DFT results

According to a collision-limit estimate on r2SCAN-D4//PBE0-D3(BJ), the gas-phase reaction ZrCl2(NH2)2 → ZrCl(NH2)2 + Cl (remark: not checked against measurements) has a maximum possible log10 k∞ at 200 °C, k∞ in s⁻¹ of -38.0, a maximum possible log10 k∞ at 300 °C, k∞ in s⁻¹ of -28.5 and a maximum possible log10 k∞ at 400 °C, k∞ in s⁻¹ of -21.8.

According to a collision-limit estimate on CCSD(T)//PBE0-D3(BJ), the gas-phase reaction AlH2(OiPr) → AlH2 + OiPr (remark: not checked against measurements) has a maximum possible log10 k∞ at 200 °C, k∞ in s⁻¹ of -36.1, a maximum possible log10 k∞ at 300 °C, k∞ in s⁻¹ of -26.6 and a maximum possible log10 k∞ at 400 °C, k∞ in s⁻¹ of -19.9.

At the a collision-limit estimate on ωB97M-V//PBE0-D3(BJ) level, the gas-phase reaction [La(NHtBu)3]2 → 2 La(NHtBu)3 (remark: not checked against measurements) shows a maximum possible log10 k∞ at 200 °C, k∞ in s⁻¹ of -4.7, a maximum possible log10 k∞ at 300 °C, k∞ in s⁻¹ of -0.4 and a maximum possible log10 k∞ at 400 °C, k∞ in s⁻¹ of 2.7.

According to a collision-limit estimate on ωB97M(2)//PBE0-D3(BJ), the gas-phase reaction PH2(SH) → PH2 + SH (remark: not checked against measurements) has a maximum possible log10 k∞ at 200 °C, k∞ in s⁻¹ of -13.5, a maximum possible log10 k∞ at 300 °C, k∞ in s⁻¹ of -8.1 and a maximum possible log10 k∞ at 400 °C, k∞ in s⁻¹ of -4.3.